Relaxed structures from a DFT study of the gas-phase protolysis In(NH2)2Cl + NH3 → In(NH2)3 + HCl

They can include metastable forms and fragments. Learned potentials proposed many of the starting structures.

The reactants' complex (1 Cl, 7 H, 1 In and 3 N atoms, singlet), relaxed in ωB97X-D3(BJ):
12
pbc="F F F"
In 0.196 -0.204 0.564
Cl 1.082 1.39 2.076
N 1.577 -1.285 -0.484
H 1.394 -2.281 -0.531
H 2.517 -1.176 -0.122
N -1.763 -0.703 0.864
H -1.962 -1.695 0.823
H -2.121 -0.368 1.751
N -0.186 1.402 -1.055
H 0.337 1.176 -1.895
H 0.107 2.313 -0.716
H -1.177 1.432 -1.275
